When wurtzite Zn0.67Mg0.33O with Ca on 16.7% of the cation sites (stress-free, one quasi-random Zn24Mg16Ca8O48 cell) is calculated with DFT (LDA) (remark: not checked against measurements), the lattice parameter a is 3.306 angstrom and the unit-cell parameter c is 5.099 angstrom.
When the Sb_6 cluster on α-Al2O3(0001) hydroxylated with 15.3 bridging OH per nm² (lowest form found, unreacted with the surface) is calculated with HSE06+D3(BJ)//r2SCAN+rVV10 (remark: the same calculation in r2SCAN+rVV10 missed its lab check), the average adatom–adatom binding energy per atom of the cluster, isolated-adatom reference (positive = attractive) is 1.89 eV, the binding energy per atom relative to free atoms (positive = bound) is 2.49 eV and the fragmentation energy into adsorbed clusters of 4 and 2 atoms is 1.22 eV.
We ran ωB97X-D3(BJ) on the reactant complex of the gas-phase ligand exchange MoO2I2 + Al(N(CH3)2)3 → MoO2(N(CH3)2)I + Al(N(CH3)2)2I (singlet) and found that its length of the Mo–I bond that is cleaved in the reaction is 2.67 angstrom, its MBO of the Mo–I bond that breaks in the reaction is 1.10, its length of the Al–N bond that is cleaved in the reaction is 1.98 angstrom, its MBO of the Al–N bond that breaks in the reaction is 0.52, its r_Mo–N (bond formed during the reaction) is 2.17 angstrom and its MBO of the Mo–N bond that forms in the reaction is 0.65.
When an ordered monolayer of the alcohol C12H26O (R-OH → RO* + ½ H2, R = dodecyl) on clean (110) facet of RuAl (3.19 molecules per nm², 2 per cell) is calculated with rev-vdW-DF2 (remark: not checked against measurements; r2SCAN+rVV10's magnetism here may be an artefact), the average reaction energy per adsorbate (uncoated surface and gas as reference, negative = favourable) is -1.94 eV, the area-normalised energy of reaction between the uncoated substrate and the vapour (negative when exothermic) is -6.2 eV/nm² and the Φ_bare is 4.95 eV.
We ran harmonic transition-state theory on rev-vdW-DF2 on the reaction Sc(N(CH3)2)3* → Sc(CH3NCH2)(N(CH3)2)2* + H* on Al/Sc-terminated Al3Sc(111) precovered with 6.9 CH3 per nm² (2.03 nm² cell) (remark: this method missed its lab check on clean surfaces' barriers; may be too fast, as any rise to the separated fragments isn't counted) and found that its log10(kf/s⁻¹) at 200 °C is 0.7, its log10(kf/s⁻¹) at 300 °C is 2.9, its log10(kf/s⁻¹) at 400 °C is 4.4 and its common logarithm of the reaction probability per surface collision from the gas phase at 300 °C, layer blocking not included is -4.7.
We ran PBE0-D3(BJ)/SMD//B3LYP-D4 on the aqueous cleavage of the Si-N bond of Si(OH)3-NHSiH3 (a cluster model of silicon nitride) by water (helped by H2SO4) (3 further explicit waters, etchant at 1 mol/L, its parts already together, associative path) (remark: this method missed its lab check) and found that its ΔG(separated reactants → reactant complex) at 25 °C is 2.1 kJ mol⁻¹.
We ran DD-PBE0 on HSE06 geometries on an O–Mg defect pair (O_i–Mg_Si) in 4H-silicon carbide (4H polytype, charge -1, spin 1/2, on the quasi-cubic site of Si, about Cs symmetry, nucleus: Si with 4 C at 1.81 to 1.88 Å, 1.81 Å from the atom with the most spin, mean of 2 alike) and found that its integrated spin magnetization in the atom's Voronoi volume is 0.009 electrons.
We ran HSE06 ΔSCF on an Al atom (bonded to 1 H at 1.67 Å and 3 O at 1.73 to 1.77 Å; bonded to the added H; 0.4 Å into the amorphous Al2O3 from the interface) at an O vacancy with added H (charge +1; 0.8 Å into the amorphous In3GaZn2O8 from the interface) in a stack of a-Al2O3/a-In3GaZn2O8 stack (remark: atoms' shifts narrowly missed their lab check; one small model of the interface; the frozen core made Al's shifts 12% off in test molecules) and found that its ΔEB(Al 2p) referenced to the average line position inside the a-Al2O3 layer without the defect is 0.28 eV.
When interstitial W in MgAl2O4 spinel [Fd-3m] is calculated with G0W0 from r2SCAN + r2SCAN relaxation energies (remark: a lower state may be missing; the guest may have taken a host atom's site; spin-orbit coupling matters here, and is left out; less sure for a partly filled d or f shell; an unsure finite-size correction; the host's gap may be too narrow; not converged with the cell's size; not checked against measurements), the transition level ε(6+/5+) measured from the VBM is 1.50 eV.
When single-layer α-In2Se3-structured Ga2SeTe2 with atomic planes Se/Ga/Te/Ga/Te from the bottom up (the polar form is the one with its fourfold metal below, in a form with sixfold metals and the middle anion centred (AbCaB), on its own relaxed lattice) is calculated with r2SCAN+rVV10 (remark: not checked against measurements; rough, as the gap is nearly or fully closed; the gap closes away from the polar form, so it's sensitive to the k-mesh; the polar form is unstable), the energy relative to the polar phase is 227.18 meV per 5-atom cell.
We ran r2SCAN on r2SCAN+rVV10 geometries on the reaction Si-Si + CH3OH → Si-OCH3 + H-Si of one molecule with one Si-Si bond in hydrogenated amorphous silicon, with 10% H (modelled as H12Si108) (at one 2.43 Å bond picked for a low product, with the attacked Si bonded to 4 Si, and the leaving Si to 4 Si at angles of 62°, 91° and 119° to the bond) (remark: the same calculation in r2SCAN+rVV10 missed its lab check on reaction energies; a learned potential made the glass; some cells of the glass have a lower form) and found that its ΔE_rxn (vs. free molecule + empty glass, negative = favourable) is -0.94 eV.
We ran DFT-r2SCAN on an O vacancy occupied by a single H atom in amorphous In-Sn-Zn-O (In:Sn:Zn = 4:1:1) (charge +1, with H bonded to Sn at 1.78 Å, In at 2.19 Å, and 2.47 Å from the nearest O) (remark: a learned potential made the glass; this method's wavenumbers just missed their lab check) and found that its largest harmonic wavenumber of the hydrogen vibrations is 1660 1/cm and its Bader charge of H is -0.43 e.
We ran BEEF-vdW on rev-vdW-DF2 geometries on an ordered monolayer of the carboxylic acid C7H5F9O2 (R-COOH → RCOO* + H*, R = 1H,1H,2H,2H-perfluorohexyl, H* on a surface anion) on clean (10-10) facet of AlN (remark: this kind of calculation missed its lab check) and found that its optimal packing density among 2.16, 2.59 and 3.24 (lowest energy per molecule) is 3.24 molecules/nm².
When an O atom (bonded to 2 In, 1 Ga and 1 Zn; 2.75 Å from the defect) at an O vacancy holding one H (charge -1; as H on metal; the missing O was bonded to 2 In and 1 Ga; nearest metals Ga at 2.0 Å, In at 2.4 Å, In at 2.4 Å, Zn at 3.1 Å and Ga at 3.1 Å) in amorphous In-Ga-Zn-O (In:Ga:Zn = 2:1:3) is calculated with LAK on r2SCAN geometries (remark: such values missed their lab check; a learned potential made the glass; it may ionize in a larger cell; metals trap two of the electrons, and in HSE06 such forms are almost never as stable as charge +1; includes a lasting rearrangement of the glass), the ¹⁷O C_Q is -3.10 MHz.
We ran ωB97X-D3(BJ) on gaseous Ta(CH3CH(CH3)O)Br4 and found that its permanent dipole moment is 4.83 D.
When a Mg–Ge defect pair (MgSi–GeSi) in β-silicon nitride (charge -1, spin 1/2, about Cs symmetry, nucleus: N with 1 Si at 1.73 Å, 1 Ge at 1.82 Å and 1 Mg at 2.00 Å, with the most spin) is calculated with PBEsol on HSE06 geometries (remark: the sign means little, as η is near 1), the ¹⁴N nuclear quadrupole coupling constant is 3.06 MHz.